Calculated properties

BLYP gives orthorhombic BaY₃Ru (space group Pmma, no. 51) a density of states N(E) averaged over approximately EF ± 0.2 eV of 0.937 states/eV per atom. BLYP predicts that the (101) face of tetragonal Ti₃FeIr₂ (space group P4/mmm, no. 123) (t_film = 8.4 Å) (remark: doubtful) has a density of states N(E) averaged over approximately EF ± 0.2 eV of 0.749 states/eV per atom. DFT (r2SCAN) predicts that InAlBSb3 (space group Imm2) has a density of states N(E) averaged over approximately EF ± 0.2 eV of 0.031 states/eV per atom. hybrid DFT (HSE06) gives a thin (001)-oriented layer of PdAu₂Cu₂Zn₂ (thickness ≈ 12 Å, indices referred to the ordered cell) (remark: doubtful) a density of states N(E) averaged over approximately EF ± 0.2 eV of 0.240 states/eV per atom. BEEF-vdW predicts that trigonal LaAlSi₂ (space group P3̄m1, no. 164) has a density of states N(E) averaged over approximately EF ± 0.2 eV of 0.324 states/eV per atom. DFT (r2SCAN) gives the (110) face of cubic TiFeCuAl (space group F4̄3m, no. 216) (t_film = 4.1 Å) a density of states N(E) averaged over approximately EF ± 0.2 eV of 0.927 states/eV per atom. DFT-PBEsol gives the (100) surface of LaZrNbN3 (space group P21/m) (11.2 Å film) a density of states N(E) averaged over approximately EF ± 0.2 eV of 0.401 states/eV per atom. DFT (r2SCAN) predicts that the (101̄0) face of hexagonal HfV₂B₆ (space group P6/mmm, no. 191) (t_film = 18.2 Å) has a density of states N(E) averaged over approximately EF ± 0.2 eV of 0.379 states/eV per atom. MGGAC predicts that the (110) surface of TaPd (space group P4/nmm) (9.3 Å film) has a density of states N(E) averaged over approximately EF ± 0.2 eV of 0.758 states/eV per atom. DFT (r2SCAN) gives the (010) face of orthorhombic NbCo₆Al₅ (space group Cmmm, no. 65) (t_film = 18.3 Å) a density of states N(E) averaged over approximately EF ± 0.2 eV of 0.431 states/eV per atom, a spin polarisation in the vicinity of the Fermi level of 38.35 % and a maximum atom-resolved spin moment of 0.855 μB. r²SCAN+SOC predicts that the (101̄0) face of hexagonal Sc₃Ru₂IrAl₃ (space group P6̄2m, no. 189) (t_film = 11.7 Å) has a density of states N(E) averaged over approximately EF ± 0.2 eV of 0.441 states/eV per atom. DFT (LDA) gives the (101) face of tetragonal ordered Ti₂Ge₀.₅Si₀.₅ (space group P4/mcc, no. 124) (t_film = 9.6 Å) a density of states N(E) averaged over approximately EF ± 0.2 eV of 0.896 states/eV per atom. HSE06+D3(BJ) gives orthorhombic AgS₂ (space group Fmmm, no. 69) a density of states N(E) averaged over approximately EF ± 0.2 eV of 0.110 states/eV per atom. DFT-PBEsol gives the (101) face of tetragonal Zr₄NiP (space group P4/mcc, no. 124) (t_film = 4.1 Å) a density of states N(E) averaged over approximately EF ± 0.2 eV of 1.063 states/eV per atom. MS-PBEl predicts that monoclinic Zr₂Pt₂Ga (space group C2/c, no. 15) has a density of states N(E) averaged over approximately EF ± 0.2 eV of 0.774 states/eV per atom. DFT-PBEsol gives orthorhombic La₃Mn₂N₅ (space group Immm, no. 71) (remark: not the ground state) a density of states N(E) averaged over approximately EF ± 0.2 eV of 0.534 states/eV per atom, a spin polarisation in the vicinity of the Fermi level of 41.06 %, a G_VRH of 86.66 GPa, a Hill-averaged Young's modulus of 220.8 GPa, a maximum atom-resolved spin moment of 1.699 μB and a polycrystalline Poisson's ratio ν (Hill average) of 0.274.